Computed values

crystal, symmetry, case, functional, remark, result
amorphous form of InGaZnO4, -, "O atom (bonded to 1 In, 2 Ga and 1 Zn; 2.98 Å from the defect) at an O vacancy (charge 0; the missing O was bonded to 1 In, 1 Ga and 1 Zn; nearest metals Zn at 1.7 Å, Ga at 1.7 Å, In at 2.5 Å, Ga at 2.6 Å and In at 2.9 Å)", r2SCAN, such values missed their lab check; a learned potential made the glass; includes a lasting rearrangement of the glass, quadrupole coupling C_Q of ¹⁷O 2.16 MHz; field-gradient asymmetry η 0.33
alpha-quartz silicon dioxide, P3_221, "tin substitutional on silicon paired with a carbon substitutional on silicon, charge +1, spin 1/2, about C1 symmetry, nucleus: Sn with 4 O at 1.88 to 1.99 Å, part of the defect, 3.41 Å from the atom with the most spin", HSE06, the isotropic part lacks core polarization, isotropic ¹¹⁹Sn hyperfine coupling a -1.50 MHz; axial ¹¹⁹Sn hyperfine coupling b (A∥ = a + 2b) -0.66 MHz
single gallium adatom on the clean (100) surface of silicon with a p(2×2) buckled-dimer reconstruction, -, -, rev-vdW-DF2, the same calculation in r2SCAN+rVV10 missed its lab check on metal adatoms, adsorption energy from the free atom (negative if bound) -2.731 eV
clean ruthenium (0001) surface, -, "reaction Hf(MeCp)2Me(OMe) → Hf(MeCp)2(OMe)* + Me* (Hf(MeCp)2Me(OMe) = methoxo(methyl)bis(methylcyclopentadienyl)hafnium) at a full inhibitor layer of trimethoxy(propyl)silane (bound by Si(nPr)(OMe)3 → SiC6H15O3* + ½ H2; 1.9 per nm²), at a gas pressure of 10 Pa, in a 1.57 nm² simulation cell", transition-state theory on optB88-vdW//r²SCAN+rVV10, not checked against measurements; an unconfirmed saddle; with estimated vibrations, log10 of the rate constant of the reaction from the adsorbed state in s⁻¹ (250 °C) -10.3
hydroxylated monoclinic HfO2(-111) slab carrying 2.3 bridging and 2.3 terminal OH groups per square nanometer, -, "band of the bend of OH bonded to two Hf (mixed with the Hf-O stretch of OH bonded to two Hf; the 4th highest in wavenumber of 5 such; one mode per cell) at the reacting site before the step O-H* + O-HfCl3* → (O)2HfCl2* + HCl (earlier: HfCl4 binds at O-H and loses Cl as HCl), 1.3 nm² supercell", rev-vdW-DF2, "such values missed their lab check in r2SCAN+rVV10; less sure, as it couples to atoms that were held", harmonic wavenumber 592 cm-1